First-principles data

The (100) surface of Fe₈Al₂Si (iron aluminum silicide) (space group C2/m, no. 12) (15.0 Å thick film) was studied in DFT-HSE06 (remark: doubtful), where its work function equals 3.95 eV.
Within DFT-r2SCAN, the (010) surface of Cd₂HgO₃ (cadmium mercury oxide) (space group Imm2, no. 44) (10.8 Å thick film) is found to have an ionization energy of 5.77 eV.
A (101) thin film of TaAu intermetallic (film thickness ~8 Å, {221}-oriented with respect to the parent cubic axes, Hg in place of the outermost Au) was studied in DFT-r2SCAN, where its work function equals 4.32 eV.
Within DFT-PBEsol, In₄AsPSb₂ (space group I4̄, no. 82) is found to have a theoretical band gap of 0.00 eV.